Cd5SSe2Te2 [Cm] was studied in r2SCAN+D4, where its m$_h$* (harmonic average over directions) equals 0.241 m_e.

BiSr$_4$Li$_4$Sb$_3$ [I4mm] was studied in DFT (PBEsol) (remark: doubtful), where its m$_h$* (harmonic average over directions) equals 0.239 m_e.